DFT results

1. Cs adatom on freestanding h-BN monolayer with a one-ring, six-atom pore, 6 rim atoms each bonded to one H: RPBE on r2SCAN+rVV10 geometries (remark: not checked against measurements) barrier to pass through the sheet from where it lands 2.60 eV
2. In-doped layered hexagonal Al$_{0.83}$Sc$_{0.17}$N (16.7% of cation sites, layers held flat), stress-free, one quasi-random Al32Sc8In8N48 cell: HSE06 on r2SCAN+rVV10 geometries (remark: this method missed its lab check) theoretical band gap (counting any defect levels) 3.20 eV
3. isolated Ru adatom on Cu(100) with 25% Mo in the top layer: RPBE (remark: not checked against measurements; the added element's arrangement is assumed) barrier for exchange with a surface atom 0.737 eV
4. metal-ferroelectric-metal stack of (001)-oriented P4mm PbTiO$_3$ and Rh(001) electrodes at zero bias, 17 cation planes thick, ending in PbO, fcc Rh strained to fit the film, abrupt single-domain model: r2SCAN+rVV10 (remark: not checked against measurements) lower principal strain of the electrode to fit the film (positive if tensile) 2.2 %, higher principal strain of the electrode to fit the film (positive if tensile) 2.2 %
5. β-Si$_3$N$_4$ (0001) with surface densities of 6.0 nm⁻² for NH$_2$ and 6.0 nm⁻² for NH, C atom (in C8H8O2Ru; bonded to O and Ru; one of 2 alike) of the adsorbed product of the step Ru(chd)(CO)3 → Ru(chd)(CO)2* + CO (chd = 1,3-cyclohexadiene), coverage 0.67 per nm²: PBEsol ΔSCF on r2SCAN+rVV10 geometries (remark: not checked against measurements; the product may have lower forms) core-level C 1s binding-energy shift (relative to C bonded to O and Ru in gaseous Ru(chd)(CO)3) -2.52 eV
6. dried amorphous SiO$_2$ substrate with exposed, strained silicon sites and 1.4 × 10¹⁴ free OH groups per cm², C atom (bonded to 2 H and 2 C; one of 2 alike) of intact adsorbed butanal, coverage 0.69 per nm²: HSE06 ΔSCF on r2SCAN+rVV10 geometries (remark: its lab check passed, but had no case like this; one small patch, and a learned potential made the glass; the surface is metastable, as it has a lower form; at best metastable, as a reacted form is lower) core-level C 1s binding energy (from the vacuum level of the adsorbate-free surface, calibrated to one measured line) 291.99 eV
7. SiH$_3$-GeH$_3$ + H$_2$O$_2$ reaction in water (Si–Ge bond oxidation, cluster model of SiGe), 3 further explicit waters, etchant at 1 mol/L, multistep oxidation: PBE0-D3(BJ)/SMD//B3LYP-D4 (remark: this method missed its lab check; in ωB97M-V/SMD it lies below a neighboring minimum, so is no barrier from that side) Gibbs energy of the first transition state relative to the separated reactants (Si-O forms and 2 H transfers, 25 °C) 93.0 kJ/mol
8. dissociation of adsorbed CH$_3$OH into adsorbed CH$_2$OH and H on Mo(110) with 2.3 preadsorbed Cp ligands per nm², 1.75 nm² cell: r2SCAN+rVV10//rev-vdW-DF2 (remark: the same calculation in rev-vdW-DF2 missed its lab check on clean surfaces' barriers; any barrier to entering the layer is left out) energy of the transition state relative to the gas-phase reactant -0.08 eV
9. hexagonal boron nitride, $\mathrm{Ir_{B}}$ center: DFT-HSE06 lowest stable charge -3 e
10. O vacancy with added N near the amorphous SiO$_2$/amorphous InGaZnO$_4$ interface (model 2), 6.6 Å into the amorphous InGaZnO4 from interface 1: DFT-HSE06 (remark: one site in one model; not checked against measurements) binding energy (positive if bound) relative to a free N atom (charge 0 before and after) 5.18 eV, binding energy (positive if bound) relative to a free N atom (Fermi level at the CBM of amorphous InGaZnO4) 6.57 eV
11. pseudomorphic Os on the bare Ti-face of TiN(111), 2 monolayers: r2SCAN+rVV10 (remark: the slab's magnetism may be an artefact) work function 4.82 eV, shortest distance from the first layer to substrate Ti 2.76 Å, Bader charge per atom of the first layer -0.56 e, magnitude of the top layer's Hirshfeld spin moment per atom 0.00 μB, top layer's d-band centre relative to the Fermi level -1.46 eV
12. amorphous multicomponent oxide with In, Ga and Zn cations in a mole ratio of 4:2:3, O atom (bonded to 2 In, 1 Ga and 1 Zn; 2.26 Å from the defect) at an O vacancy holding one H (charge +1; as H on metal; the missing O was bonded to 2 In and 2 Ga; nearest metals Ga at 1.8 Å, Ga at 2.1 Å, In at 2.5 Å, In at 2.5 Å and Zn at 3.2 Å): HSE06 on r2SCAN geometries (remark: such values missed their lab check; a learned potential made the glass) quadrupole coupling C_Q of ¹⁷O 2.86 MHz